Calculated properties

compound & symmetry & case & functional & remark & result & observed \\
\hline
WZr$_2$Si$_2$ & P4/mbm & neutral vacancy on the Si sublattice (VSi), 30-site supercell & HSE06 hybrid DFT & - & electronic density of states near the Fermi level (within about 0.4 eV) 0.338 states/eV per atom & - \\
GaAlCu$_2$Y & Fmm2 & - & PET-OMAD-S (machine-learned potential) & - & enthalpy of mixing ΔH$_{mix}$ from the I4/mmm end members YCu$_2$Ga$_2$ and YCu$_2$Al$_2$ -1.333 meV atom⁻¹ & - \\
AlV$_3$ & P4/mmm & Ta atom occupying a vanadium lattice site ($\mathrm{Ta_{V}}$) (9-fold site), 8.33% Ta doping & r2SCAN meta-GGA & - & a-axis length 3.096 Å; lattice constant c 5.863 Å; average bond length at the dopant site (9 nearest neighbors) 2.722 Å; change in average atomic volume 2.165 % & - \\
ZnAg$_2$Ca$_3$ & P4/mmm & - & N12 & - & electronic density of states near the Fermi level (within about 0.4 eV) 0.695 states/eV per atom & - \\
ZnMg$_3$Ba$_4$ & P4/mmm & neutral antisite Zn on the Mg sublattice (ZnMg) (next to 8 Ba and 6 Mg), 32-site supercell & r2SCAN meta-GGA & - & electronic density of states near the Fermi level (within about 0.4 eV) 0.896 states/eV per atom & - \\
IrLi$_2$Si$_3$ & P6$_3$/mmc & (10$\bar{1}$0)-oriented surface, t$_{film}$ = 8.6 Å & r2SCAN meta-GGA & - & calculated E$_{gap}$ 0.0 eV & bulk IrLi2Si3 (phase not stated): band gap = 0 eV (a metal, no gap) \\
NiRuHfSi$_2$ & I$\bar{4}$m2 & (100)-oriented surface, t$_{film}$ = 7.6 Å & TM & - & electronic density of states near the Fermi level (within about 0.2 eV) 0.679 states/eV per atom & - \\
NiIrGe$_2$Si$_2$ & R$\bar{3}$m & neutral vacancy on the Ir sublattice (VIr), 24-atom cell, μ$_i$ = μ$_i$(pure element) & r2SCAN meta-GGA & - & ΔE$_f$ 1.9 eV & - \\
Ba2ZnNAs & P21/m & - & PET-MAD-S 1.6 (machine-learned potential) & - & bulk modulus B 46 GPa & - \\
Ga$_3$AlRh$_4$Li$_8$ & P$\bar{4}$3m & Cd atom occupying a Ga lattice site (CdGa), sublattice concentration 1/6 & GGA-PBEsol & - & electronic density of states near the Fermi level (within about 0.4 eV) 0.330 states/eV per atom & - \\
Mg3CdSn2O8 & Imm2 & neutral Cd-on-Mg antisite (6-fold site), 28-atom cell & HSE06 hybrid DFT & - & calculated maximum gap around the Fermi energy 2.926 eV; calculated occupied-unoccupied gap 2.926 eV & - \\
AgZrHf & P4/nmm & Zn atom occupying an Ag lattice site (ZnAg), sublattice concentration 1/8 & GGA-PBEsol & - & substitution energy E$_{sub}$ -0.2 eV & - \\
thallium metaphosphate & P2$_1$/c & (001)-oriented surface, t$_{film}$ = 18.1 Å & r2SCAN meta-GGA & - & E$_{vac}$ − E$_{VBM}$ 6.9 eV & - \\
Cu$_2$AgPS$_4$ & Pmn2$_1$ & Br atom occupying a S lattice site (BrS) (site 1 of 3), sublattice concentration 1/16 & mBEEF & - & total spin moment m$_s$ of the cell 0.999 μB; maximum site-projected spin moment 0.179 μB & - \\
Sc$_3$Mg$_5$ & I4/mmm & neutral vacancy on the Mg sublattice (VMg) (next to 8 Mg), 32-site supercell & GGA-PBEsol & - & electronic density of states near the Fermi level (within about 0.4 eV) 0.961 states/eV per atom & - \\
Mo$_2$Zn$_3$O$_9$ & P2$_1$/m & vanadium atom occupying a Mo lattice site (site 1 of 2), sublattice concentration 1/4 & SCAN0 & doubtful & total spin moment m$_s$ of the cell 0.250 μB; maximum site-projected spin moment 0.076 μB & - \\
RuRb$_2$Cl$_4$Br$_2$ & I4/mmm & (100)-oriented surface, t$_{film}$ = 3.6 Å & HSE06 hybrid DFT & - & net spin moment 0.2 Bohr magnetons per atom & - \\
Cu$_2$Fe$_4$Ti$_5$Zr & I4/mmm & - & MS2 & doubtful: it includes the strain energy of another functional's geometry & enthalpy of mixing ΔH$_{mix}$ from the P4/mmm end members Zr$_3$Fe$_2$Cu and Ti$_3$Fe$_2$Cu 35.50 meV atom⁻¹ & - \\
GaInN$_2$ & Cc & neutral vacancy on the In sublattice (VIn) (site 1 of 2), 32-atom cell, μ$_i$ = μ$_i$(pure element) & GGA-PBEsol & - & ΔE$_f$ 6.1 eV & - \\
AlTi$_2$C MAX phase & - & vanadium atom occupying an Al lattice site, sublattice concentration 1/8 & r2SCAN meta-GGA & - & a-axis length 3.046 Å; lattice constant c 13.76 Å; average bond length at the dopant site (12 nearest neighbors) 2.966 Å; change in average atomic volume -0.266 % & - \\
AuAsTe & C2/m & (100) surface, 17.2 Å film & GGA-PBEsol & - & electronic density of states near the Fermi level (within about 0.2 eV) 0.213 states/eV per atom & - \\
CrZr$_{10}$Sb$_4$As & C2 & neutral Sb self-interstitial ($\mathrm{Sb_{i}}$), 32-site supercell & AM05 & - & electronic density of states near the Fermi level (within about 0.4 eV) 0.770 states/eV per atom & - \\
MgAgInSe3 & Cm & - & GGA-PBEsol & - & lowest Γ-point phonon frequency excluding acoustic modes (imaginary reported as negative) 29.88 cm^-1 & - \\
TiAuAl & I4mm & - & r2SCAN meta-GGA & - & electronic density of states near the Fermi level (within about 0.2 eV) 0.498 states/eV per atom; average Fermi velocity 4.386 10⁵ m/s & - \\
rock-salt PbTe & Fm-3m & Pt substituting for Pb, 1 in 16 & GGA-PBEsol & - & calculated occupied-unoccupied gap 0.000 eV & - \\
rutile magnesium fluoride & - & (110)-oriented surface, t$_{film}$ = 13.1 Å & TM & - & E$_{vac}$ − E$_{VBM}$ 8.9 eV & - \\
WCo2Al & P4/mmm & (110) surface, 5.7 Å film & SOGGA & doubtful: it includes the strain energy of another functional's geometry & surface energy 3.2 J/m^2 & - \\
Ta3W4Mo & P4/mmm & - & r2SCAN meta-GGA & - & electronic density of states near the Fermi level (within about 0.2 eV) 0.473 states/eV per atom & - \\
V2MnOs & P4/mmm & - & WC & - & electronic density of states near the Fermi level (within about 0.4 eV) 1.004 states/eV per atom & - \\
Ru$_2$Y$_2$BSi$_2$ & C2/m & Ga atom occupying a B lattice site (GaB), sublattice concentration 1/4 & r²SCAN+D3(BJ)-ATM & - & electronic density of states near the Fermi level (within about 0.4 eV) 0.411 states/eV per atom & - \\
In$_6$N$_3$PAs$_2$ & Cm & C atom occupying a N lattice site (CN) (site 2 of 3), sublattice concentration 1/9 & HSE06 hybrid DFT & - & calculated occupied-unoccupied gap 0.000 eV & - \\
TbNi4Au & F-43m & neutral Tb vacancy, 24-atom cell, from the pure elements & GGA-PBEsol & - & ΔE$_f$ 5.6 eV & - \\